With HSE06 hybrid DFT, we obtain for Mo-site Co in free-standing 2H-MoS2 single layer (remark: such sites, shapes and spins missed their lab check) an overall spin moment when the charge is +2 of 1 μB, a minimum Co–S distance for defect charge +2 of 2.29 Å, a Bader charge on Co (q = +2) of 0.71 e, an overall spin moment when the charge is +1 of 2 μB, a minimum Co–S distance for defect charge +1 of 2.27 Å and a Bader charge on Co (q = +1) of 0.73 e.
Calculations on the reaction O-WF5* + ZnEt2 → O-WEtF4* + ZnEtF (ligand swap with a co-reactant; following O-H* + WF6 → O-WF5* + HF; the grafted W is bonded to one O of the surface) on hydroxylated α-cristobalite SiO2(101) with 4.9 single silanols per nm² (surface supercell of 1.63 nm²) with r²SCAN+rVV10 yield a d(W–C) at the TS (bond formed) of 2.69 Å, a d(Zn–F) at the TS (bond formed) of 3.19 Å, a R(C-Zn) in the transition-state geometry, bond broken of 2.05 Å, a R(W-F) in the transition-state geometry, bond broken of 1.94 Å and a lower bound on the TS imaginary frequency of 93 cm⁻¹.
With scalar-relativistic CCSD(T), we obtain for an isolated neutral Sn–Bi atom pair (lowest-energy state found, classical scattering from the repulsive branch, as a function of c.m. collision energy) (remark: not checked against measurements) a σm at 100 eV of 5.99 Å² and a σm at 300 eV of 3.98 Å².
With a collision-limit estimate on ωB97M(2)//PBE0-D3(BJ), we obtain for the gas-phase reaction Cu(allyl)2 → Cu(allyl) + allyl (remark: not checked against measurements) a log10 of an upper bound on the high-pressure rate constant in s⁻¹ at 200 °C of -0.1, a log10 of an upper bound on the high-pressure rate constant in s⁻¹ at 300 °C of 3.2 and a log10 of an upper bound on the high-pressure rate constant in s⁻¹ at 400 °C of 5.5.
Calculations on the reaction C6H6* → cyclo[CCHCHCHCHCH]* + H* on Si-terminated TiSi(210) (axes b < c < a) with RPBE//rev-vdW-DF2 (remark: the reactant is unbound in this method, so this means little) yield a reaction barrier measured from the adsorbed reactant of 1.13 eV.
Calculations on ZrO2:(Y,Ta) in the polar Pca2₁ phase, on 6.25% and 6.25% of cation sites respectively (Zr28Y2Ta2O64 SQS (one configuration), (001) film, in-plane strain 0% biaxial, single domain, long axis labelled 1, polarization axis labelled 3 with its sense taken from the fluorite parent) with DFT (PBEsol) (remark: not checked against measurements) yield a piezoelectric tensor component e33 of -1.57 C m⁻², a piezoelectric tensor component e31 of -1.62 C m⁻², a piezoelectric tensor component e32 of -1.74 C m⁻², a piezoelectric tensor component e15 of -0.25 C m⁻² and a piezoelectric tensor component e24 of 0.80 C m⁻².
Calculations on an adlayer of (CH3)3CN on N-terminated ε-TaN(10-11) (1.96 nm² cell) with r²SCAN+rVV10//rev-vdW-DF2 (remark: not checked against measurements) yield an E_f/adsorbate (mean) at 3.6 per nm², gas references CH4, NH3 and H2 of 0.99 eV.
With HSE06 on r²SCAN geometries, we obtain for an O atom (bonded to 2 In and 1 Ga; 3.52 Å from the defect) at an O vacancy holding one H (charge -1; as H on metal; the missing O was bonded to 3 In; nearest metals In at 1.7 Å, In at 1.9 Å, In at 2.4 Å, Ga at 3.4 Å and In at 3.4 Å) in amorphous In-Ga oxide (In:Ga = 1:1) (remark: such values missed their lab check; a learned potential made the glass; metals trap two of the electrons, and in HSE06 such forms are almost never as stable as charge +1) an electric quadrupole coupling constant C_Q of the O-17 nucleus of 4.71 MHz.
With rev-vdW-DF2, we obtain for Si-terminated NiSi2(111): SiI2OC(CH3)(CHC(CH3)(O))* -> SiIOC(CH3)(CHC(CH3)(O))* + I* (remark: this method missed its lab check) a reaction barrier measured from the adsorbed reactant of 0.52 eV.
Calculations on the reaction C4H10N* + H2O → BuNH2 + OH* at a full inhibitor layer of butylamine (bound by BuNH2 → C4H10N* + ½ H2; 6.1 per nm²) on Cu(111) (clean surface) (supercell area of 1.48 nm²) with r²SCAN+rVV10 (remark: this method missed its lab check on layers' densities and losses) yield a reaction energy to the adsorbed products, relative to the separated reactants of -0.41 eV, a reaction energy to the fully separated products, referenced to the separated reactants of 0.33 eV and an energy required to desorb the gaseous product of 0.74 eV.
With a collision-limit estimate on CCSD(T)//PBE0-D3(BJ), we obtain for the gas-phase reaction TeCl(hmds) → TeCl + hmds (hmds: bis(trimethylsilyl)amido) (remark: not checked against measurements; spin-orbit coupling is treated only roughly) a log10 of an upper bound on the high-pressure rate constant in s⁻¹ at 200 °C of -9.5, a log10 of an upper bound on the high-pressure rate constant in s⁻¹ at 300 °C of -4.4 and a log10 of an upper bound on the high-pressure rate constant in s⁻¹ at 400 °C of -0.9.
With r2SCAN meta-GGA, we obtain for Nd-doped, O-deficient tetragonal ZrO2 (P42/nmc) with Nd on 6.25% of cation sites and compensating vacancies on 1.56% of O sites (Zr30Nd2O63 SQS supercell, one configuration, matched to the polar phase's (111) plane at 0% biaxial strain, own lowest-energy orientation) (remark: the same calculation in r2SCAN+rVV10 missed its lab check; the tetragonal cell is distorted, and is tetragonal only on average) an average low-frequency dielectric constant at constant strain of 43.4, an out-of-plane static permittivity at fixed strain, fourfold axis about 55° from the film normal of 44.3, a lowest eigenvalue of the clamped static dielectric tensor of 23.0, an ε2^S (static, ε1^S ≤ ε2^S ≤ ε3^S, principal values) of 45.6 and a maximum principal value of the clamped static dielectric tensor (constant strain) of 61.7.
With r2SCAN meta-GGA, we obtain for a Zn atom (bonded to 4 O; 2.49 Å from the defect) at interstitial H (charge -1; as a hydroxyl; nearest metals Zn at 2.5 Å, Zn at 2.7 Å, Zn at 2.8 Å, Ga at 2.9 Å and Ga at 3.0 Å) in Ga-Zn-O in the amorphous phase (Ga:Zn at. ratio 1:2) (remark: such values missed their lab check; a learned potential made the glass; it may ionize in a larger cell; metals trap two of the electrons, and in HSE06 such forms are almost never as stable as charge +1) a ⁶⁷Zn C_Q of 13.2 MHz and an EFG asymmetry parameter η of 0.07.
Calculations on the gas-phase dissociation SiMeF2 → SiF2 + CH3 with r²SCAN-D4//ωB97X-D3(BJ) (remark: not checked against measurements) yield a dissociation energy at 0 K of 1.94 eV.
Calculations on the gas-phase reaction HfI4 + Si(OCH3)(OSiH3)3 → Hf(OSi(OSiH3)3)I3 + CH3I (second reactant: a molecular model of a methoxy group; surface modeled: silica) with ωB97X-D3(BJ) yield a Hf–I bond distance (reacting bond, first reactant) of 2.64 Å, a Hf–I Mayer bond order in the first reactant (reacting bond) of 1.26, a net charge on the Hf atom in reactant 1 by Hirshfeld partitioning of 0.39 e, a bond distance d(C–O) (reactant 2, reacting bond) of 1.42 Å, a Mayer bond index for the C-O bond that reacts in the second reactant of 0.87 and a charge on the carbon centre in the second reactant by Hirshfeld partitioning of -0.02 e.
Calculations on off-center Cl on W's site in W5Si3 in I4/mcm (the 4b W site) with r2SCAN meta-GGA yield a point-defect relaxation volume from a 192-site supercell calculation of 2.5 Å³, a d_min(defect–W) of 2.35 Å, an off-centre displacement of the Cl defect atom from its site of 0.91 Å and a net atomic charge of the Cl defect atom from Bader analysis of -0.82 e.
With ωB97X-D3(BJ), we obtain for the gas-phase protolysis Ni(tmeda)Cl2 + HCOOH → Ni(tmeda)(HCOO)Cl + HCl (tmeda: tetramethylethylenediamine) a H-Cl bond length in the second product (bond formed by the reaction) of 1.28 Å and a H-Cl Mayer BO (bond formed, product 2) of 0.99.
With ωB97M-V//ωB97X-D3(BJ), we obtain for the gas-phase dissociation SnMe(CF3)⁺ → SnMe⁺ + CF3 (remark: not checked against measurements) a ΔE_diss(0 K) of 0.70 eV.
Calculations on gaseous Pd(OAc)2 (name: bis(acetato)palladium) with ωB97X-D3(BJ) yield a net Hirshfeld charge on the Pd atom of 0.66 e and a Hirshfeld charge on each acetato ligand of -0.33 e.
Calculations on O loss from CH3C(O)2CHC(CH3)O* to give acac* + O* on Co(0001) (acac: acetylacetonate) with r²SCAN+rVV10//rev-vdW-DF2 (remark: the same calculation in rev-vdW-DF2 missed its lab check) yield a reaction barrier measured from the adsorbed reactant of 0.18 eV.
With scalar-relativistic MP2, we obtain for an isolated neutral O–Zr atom pair (energies in the center-of-mass system, collision at zero impact parameter, lowest state found) (remark: not checked against measurements) a minimum approach distance at an energy of 1 eV of 1.275 Å, a minimum approach distance at an energy of 3 eV of 1.245 Å, a minimum approach distance at an energy of 10 eV of 1.164 Å, a minimum approach distance at an energy of 30 eV of 1.027 Å, a minimum approach distance at an energy of 100 eV of 0.834 Å and a minimum approach distance at an energy of 1000 eV of 0.4326 Å.
Calculations on the band of the O-H stretch of weakly hydrogen-bonded OH bonded to Hf (the higher in wavenumber of 2 such; one mode per cell) at the reacting site after the step O-H* + HfI4 → O-HfI3* + HI on HfO2(-111) (monoclinic, hydroxylated, terminal OH 2.3/nm², bridging OH 2.3/nm²) (simulation cell of 1.3 nm²) with r²SCAN+rVV10 (remark: not checked against measurements; the product may have lower forms) yield an infrared intensity I⊥ (per cell, field perpendicular to the surface plane) of 18 km/mol.
Calculations on the reaction Ru(Me-amd)2(CO)2* → Ru(Me-amd)(CO)2* + Me-amd* on Ru(0001) precovered with 5.0 H per nm² (1.59 nm² cell, Me-amd: N,N'-dimethylacetamidinate) with harmonic transition-state theory on r²SCAN+rVV10//rev-vdW-DF2 (remark: the same calculation in rev-vdW-DF2 missed its lab check on clean surfaces' barriers; the search may have missed a lower arrangement of the layer; DFT didn't follow the whole path; may be too fast, as any rise to the separated fragments isn't counted) yield a log10(k1/s⁻¹), forward step, T = 200 °C of 11.3, a log10(k1/s⁻¹), forward step, T = 300 °C of 11.7, a log10(k1/s⁻¹), forward step, T = 400 °C of 12.0 and a base-10 logarithm of the reaction probability per incident gas molecule at 300 °C, if not blocked by the layer of 0.0.
With DD-PBE0, we obtain for a-Ga2O3 with interstitial H (realization no. 1 of the 180-atom cell, electron chemical potential at the CBM, atomic reference ½H2) (remark: a learned potential made the glass; not checked against measurements) a formation energy at the most stable site in charge state +1 of 0.28 eV, an energy of formation at the most favourable site (charge -1, only the hydride included at -1) of -0.27 eV and an E_form at the most stable site (OH beside 2 trapped e⁻, q = -1) of -0.48 eV.
With r2SCAN meta-GGA, we obtain for HfOsSi in No. 189 (remark: not checked against measurements; the lattice has imaginary phonons at 295 K in one or more functionals) a PDOS_Si-s(EF)/ΣPDOS(EF) of 2 %, a PDOS_Si-p(EF)/ΣPDOS(EF) of 14 % and a Si d-state weight in the summed PDOS at EF of 1 %.
With rev-vdW-DF2, we obtain for the decomposition of chemisorbed or physisorbed RhI2 to surface-bound RhI and I on Al/Rh-terminated RhAl(110) (remark: this method puts whole depositions too far uphill) a reaction energy with each species adsorbed separately of 0.27 eV.
With ωB97M-V/SMD//B3LYP-D4 with 12 explicit outer waters, we obtain for [Sn(C2H3O2)(OH)5]2− in water (octahedral, singlet, ligand bound by 1 carboxyl O; ligand, in any protonation state: acetate) a net intrinsic atomic orbital charge of the outer-sphere water molecules of -0.74 e.
With RPBE, we obtain for C impurity at the Σ7 (321)[-111] symmetric tilt grain boundary of face-centered cubic Rh (1 solute atom per 0.81 nm²) (remark: the same calculation in r2SCAN missed its lab check) a segregation energy at the most stable site, relative to an interstitial site in bulk Rh (negative = favorable segregation) of -0.36 eV.
Calculations on the reaction O-H* + HfCp2Cl2 → O-Hf(C5H5)Cl2* + CpH (HfCp2Cl2 = dichlorobis(cyclopentadienyl)hafnium) on amorphous Ta2O5 surface with an OH density of 4.7 nm⁻² (supercell area of 1.27 nm²) with ωB97M-V//r²SCAN+rVV10 (remark: r2SCAN+rVV10 missed its lab check on barriers; one patch of a glass that a learned potential made; the slab has a lower form) yield an activation energy Ea referenced to the adsorbed state of 1.41 eV and an apparent barrier (transition state vs. separated reactants) of -0.18 eV.
Calculations on an O atom (bonded to 2 Ga and 1 Zn; 3.94 Å from the defect) at an O vacancy (charge +2; the missing O was bonded to 2 Ga and 1 Zn; nearest metals Ga at 2.3 Å, Ga at 2.8 Å, Zn at 3.4 Å and In at 4.0 Å) in reduced-density amorphous InGaZnO4 (ρ = 5.24 g cm⁻³) with r2SCAN meta-GGA (remark: not checked against measurements; a learned potential made the glass; without the cell's charged background, about 0.2 eV higher per unit of positive charge; with the core hole its sign may differ) yield an initial-state O 1s core-level binding energy shift relative to the O average in the defect-free film of 0.04 eV and an O 1s binding energy shift without final-state effects, relative to the same atom in the absence of the defect of -0.12 eV.
Calculations on Sb_Si in β-trisilicon tetranitride in No. 176 (charge -1, atom: N with 2 Si at 1.71 Å and 1 Sb at 2.06 Å, 1.9 Å from the defect) with r2SCAN meta-GGA yield a ground-state Bader charge of N of -2.09 e and a Δq_Bader(N) relative to the pristine bulk of 0.22 e.
With r2SCAN meta-GGA, we obtain for an O atom (bonded to 3 In and 1 Ga; 2.51 Å from the defect) at interstitial H (charge -1; as H on metal; nearest metals Ga at 1.6 Å, Ga at 2.1 Å, Ga at 3.1 Å, In at 3.2 Å and In at 3.2 Å) in a-In–Ga–Zn–O with cation ratio In:Ga:Zn = 3:1:1 (remark: such values missed their lab check; a learned potential made the glass; usually not the lowest form at this charge; the sign means little, as η is near 1) an electric quadrupole coupling constant C_Q of the O-17 nucleus of 1.55 MHz and an EFG asymmetry parameter η of 0.99.